Computed values

compound  symmetry  functional  remark  result
ZnMg4O5  C2/m  r²SCANh  -  calculated direct band gap 5.79 eV; density ρ 4.33 g/cm3; decomposition energy (negative if stable) 18 meV per atom
TmTlTe2  R-3m  HSE06  4f levels left out  calculated direct band gap 2.10 eV
MoVTlCl6  P3m1  r²SCAN+U  -  calculated direct band gap 2.61 eV
Pd3KO5  Cm  HSE06+D3  -  calculated direct band gap 1.60 eV; density ρ 4.95 g/cm3; decomposition energy (negative if stable) 203 meV per atom
RbLiLu2O4  R3m  r²SCANh  -  calculated direct band gap 4.65 eV; density ρ 7.34 g/cm3; decomposition energy (negative if stable) 43 meV per atom
GaCuRb2Br6  I4/m  HSE06  -  calculated direct band gap 0.54 eV
CdTl2F4  Pbam  HSE06  -  calculated direct band gap 3.18 eV
SnIn3TeBr3  Pmm2  HSEsol  -  calculated direct band gap 0.92 eV; density ρ 5.65 g/cm3